formula  space group  case  functional  result  observed
Mg4Ag3Ge  R-3m  -  SCAN  density of states within about 0.2 eV of the Fermi energy 0.274 states/eV per atom  -
TaP  Cmcm  -1% isotropic strain within the (001) plane  DFT-r2SCAN  lattice parameter a 3.159 Å; b-axis length 8.828 Å; length of lattice vector c 4.354 Å; density 11.59 g/cc; ⟨dNN⟩ 2.487 Å; minimum first-shell distance around P 2.487 Å  unstrained TaP (I41md): density = 11.1 g/cm³ (given as specific gravity)